DFT results

| Formula | Symmetry | Functional | Remark | K/G | Longitudinal sound velocity [km/s] | Shear wave velocity [km/s] | Average sound velocity [km/s] | θ_Debye [K] | Minimum lattice thermal conductivity κ_min [W m-1 K-1] |
|---|---|---|---|---|---|---|---|---|---|
| In3Pt2PdSc3 | P-62m, no. 189 | r²SCAN | metallic, and in good metals electrons carry most of the heat | 2.78 | 4.29 | 2.12 | 2.38 | 264 | 0.66 |